DFT results

Within PBE0-D3(BJ)/SMD//B3LYP-D4, the oxidation of the Si–Si bond in the silicon cluster model SiF3-SiH3 by HO2⁻ in aqueous solution (stepwise oxidation mechanism, 3 additional explicit waters, etchant concentration 1 mol/L) (remark: this method missed its lab check) is found to have a ΔG_RC relative to isolated reactants (T = 25 °C) of 22.1 kJ mol⁻¹, a Gibbs free energy of the first intermediate (adduct) relative to the separated reactants at 25 °C of 11.1 kJ mol⁻¹, a G(INT2, adduct) − G(separated reactants) at 25 °C of -60.2 kJ mol⁻¹, a Gibbs free energy of the third transition state (Si–O bond formation with 3 H transfers) relative to the separated reactants at 25 °C of 2.4 kJ mol⁻¹, a G(INT3, adduct) − G(separated reactants) at 25 °C of -26.1 kJ mol⁻¹ and a ΔG of adduct intermediate IM4 with respect to the separate reactants at 25 °C of -51.7 kJ mol⁻¹. Within transition-state theory on rev-vdW-DF2//r2SCAN+rVV10 (no better than guessing on published processes), the initial uptake of HfI4 after the inhibitor acetylacetone (enol) (100 Pa; a full layer wherever it stays) on bare tungsten(110) versus amorphous SiO2, OH coverage 4.1 nm⁻² (precursor partial pressure 10 Pa) (remark: this method missed its lab check on sticking probabilities; first steps on ideal surfaces, not a film's selectivity; one patch of a glass that a learned potential made; the limits are for a further step that takes 1 s or no time; the reference surface relaxed to a lower form; the slab has a lower form; this approach missed its lab check on selectivity) is found to have a lower limit of log_10[R_uptake(W(110))/R_uptake(SiO2)] at 350 °C of -17.5 and an upper limit of log10 of the uptake rate on W(110) over that on SiO2 at 350 °C of -15.1. A Ga atom (bonded to 4 O; 3.00 Å from the defect) at interstitial H (charge -1; as a hydroxyl; nearest metals Zn at 2.4 Å, In at 2.7 Å, Ga at 3.0 Å, Zn at 3.4 Å and Zn at 4.0 Å) in amorphous InGaZnO4 of low density (4.75 g/cm³) was studied in DFT-r2SCAN (remark: not checked against measurements; a learned potential made the glass; metals trap two of the electrons, and in HSE06 such forms are almost never as stable as charge +1; includes a lasting rearrangement of the glass; without the cell's charged background, about 0.2 eV higher per unit of positive charge; with the core hole its sign may differ), where its initial-state Ga 1s binding energy relative to the average for gallium in the defect-free film equals 0.44 eV and its initial-state Ga 1s core-level binding energy shift relative to the same atom in the defect-free structure equals 0.07 eV. Within r2SCAN on r2SCAN+rVV10 geometries, a surface Ru atom (bonded to H and 9 Ru, and to C of the adsorbate; level with the adsorbate-free surface's top heavy atom) beside intact adsorbed butanal on bare Ru(0001) (coverage 0.99 per nm²) is found to have a net Bader charge of the ruthenium atom in the ground state of 0.03 e and a QTAIM charge of Ru in the presence of the core hole, including the hole's charge of -0.25 e.